Simulation summary

Q: What does r2SCAN+rVV10 give for I2O2Sn3 (No. 12)?
A: The harmonic average of the effective mass of holes over crystal directions is 0.421 m_0.

Q: What does DFT-r2SCAN give for BiCa4NTe (No. 63)?
A: The harmonic average of the effective mass of holes over crystal directions is 0.272 m_0.